Computed values

Compound	Space group	Method	Band gap pressure coefficient [meV/GPa]	Calculated bandgap volume deformation potential αV [eV]	Calculated volume deformation potential of the minimum direct band gap [eV]	Volume dependence of the magnetic moment, ∂ln m/∂ln V	Bulk modulus under hydrostatic loading [GPa]
Yb2MgS4	Fd-3m	DFT (r2SCAN)	3.6	-0.23	-0.27	-0.21	65.4